Compound & Symmetry & System & Functional & Result \\
\hline
A-type Y2O3 & P-3m1 & +1.6% biaxial strain in the (0001) plane & PBEsol & strain energy per atom 5.908 meV per atom; average of the two in-plane principal stresses (tension taken as positive) 4.438 GPa \\
alpha′-gallium(III) sulfide & Cc, monoclinic & -0.5% uniaxial strain parallel to [010] & r2SCAN & strain energy per atom 0.098 meV per atom; applied uniaxial stress (σ > 0 for tension) -0.285 GPa \\
Hg₂Mg₂Se₃Te & P-4m2, tetragonal & (100) in-plane biaxial strain of +1.6%, no out-of-plane cell relaxation & LDA & strain energy per atom 4.788 meV per atom; average of the two in-plane principal stresses (tension taken as positive) 1.670 GPa \\
CsK₄CuO₂Se & P4/mmm, tetragonal & +1.5% uniaxial strain parallel to [001] & r2SCAN & strain energy per atom 1.046 meV per atom; applied uniaxial stress (σ > 0 for tension) 0.749 GPa \\
Mg₄SeTe₃ & R3m, rhombohedral & under biaxial strain of -2.4% in the (0001) plane & MACE-MPA-0 (machine-learned potential) & strain energy per atom 8.897 meV per atom; average of the two in-plane principal stresses (tension taken as positive) -1.908 GPa \\
Cs2KNaOI2 & Immm & -2.4% biaxial strain in the (001) plane & PBEsol & strain energy per atom 6.188 meV per atom; average of the two in-plane principal stresses (tension taken as positive) -1.205 GPa \\
GaAlB2P4 & Pm & -2.4% biaxial strain in the (100) plane, other dimensions held & MACE-MPA-0 (machine-learned potential) & strain energy per atom 13.28 meV per atom; average of the two in-plane principal stresses (tension taken as positive) -5.937 GPa \\
InN & F-43m & +2.4% biaxial strain in the (001) plane, other dimensions held & LDA & strain energy per atom 15.64 meV per atom; average of the two in-plane principal stresses (tension taken as positive) 6.810 GPa \\
chalcopyrite zinc silicon nitride & - & under biaxial strain of -1% in the (110) plane & PBEsol & strain energy per atom 2.823 meV per atom; average of the two in-plane principal stresses (tension taken as positive) -4.467 GPa \\
Pb3CdSe4 & C2/m & -2.25% biaxial strain in the (010) plane & GFN1-xTB (tight binding) & strain energy per atom 9.522 meV per atom; average of the two in-plane principal stresses (tension taken as positive) -2.737 GPa \\
Ba₂SrO₃ & Immm, orthorhombic & +3% uniaxial strain parallel to [010] & PBEsol & strain energy per atom 5.699 meV per atom; applied uniaxial stress (σ > 0 for tension) 2.989 GPa \\
alpha-PbO2-type titanium dioxide & - & +2.4% uniaxial strain parallel to [010] & GFN1-xTB (tight binding) & strain energy per atom 2.611 meV per atom; applied uniaxial stress (σ > 0 for tension) 3.777 GPa \\
Bi2OS2 & P4/nmm & +1.5% biaxial strain in the (110) plane & MACE-MPA-0+D3(BJ) (machine-learned potential) & strain energy per atom 4.533 meV per atom; average of the two in-plane principal stresses (tension taken as positive) 2.161 GPa \\
AlB₂N₂P & I-4m2, tetragonal & -1.5% uniaxial strain parallel to [001] & PET-OMAD-S (machine-learned potential) & strain energy per atom 2.035 meV per atom; applied uniaxial stress (σ > 0 for tension) -4.654 GPa \\
Ge₅Si₃ & Cm, monoclinic & under biaxial strain of +2% in the (010) plane & LDA & strain energy per atom 9.486 meV per atom; average of the two in-plane principal stresses (tension taken as positive) 3.489 GPa \\
Sc₂O₂S (scandium oxysulfide) & P-3m1, trigonal & (0001) in-plane biaxial strain of +3%, no out-of-plane cell relaxation & r2SCAN & strain energy per atom 23.63 meV per atom; average of the two in-plane principal stresses (tension taken as positive) 8.858 GPa \\
rock-salt indium phosphide & - & -0.75% uniaxial strain parallel to [111] & GFN1-xTB (tight binding) & strain energy per atom 0.251 meV per atom; applied uniaxial stress (σ > 0 for tension) -0.571 GPa \\
Cd₂Zn₃S₂Se₃ & Imm2, orthorhombic & -0.75% uniaxial strain parallel to [010] & r2SCAN & strain energy per atom 0.282 meV per atom; applied uniaxial stress (σ > 0 for tension) -0.513 GPa \\
Ga3PAs2 & P3m1 & +1% uniaxial strain along [0001] & GFN1-xTB (tight binding) & strain energy per atom 0.754 meV per atom; applied uniaxial stress (σ > 0 for tension) 1.024 GPa \\
EuGe2-type barium disilicide & - & -0.8% uniaxial strain parallel to [11-20] & MACE-MPA-0 (machine-learned potential) & strain energy per atom 0.264 meV per atom; applied uniaxial stress (σ > 0 for tension) -0.415 GPa \\
CsCdTlCl₆ & P312, trigonal & under biaxial strain of +1.5% in the (0001) plane & r2SCAN & strain energy per atom 1.476 meV per atom; average of the two in-plane principal stresses (tension taken as positive) 0.453 GPa \\
epsilon-indium monoselenide & P-6m2, hexagonal & +1.6% uniaxial strain parallel to [0001] & r2SCAN+D3(BJ) & strain energy per atom 0.600 meV per atom; applied uniaxial stress (σ > 0 for tension) 0.382 GPa \\
HfZrS4 & P2/m & -3% uniaxial strain along [010] & r2SCAN+D3(BJ) & strain energy per atom 9.492 meV per atom; applied uniaxial stress (σ > 0 for tension) -4.540 GPa \\
Al₃P₂As & I-4m2, tetragonal & (001) in-plane biaxial strain of +3%, no out-of-plane cell relaxation & GFN1-xTB (tight binding) & strain energy per atom 16.97 meV per atom; average of the two in-plane principal stresses (tension taken as positive) 3.894 GPa \\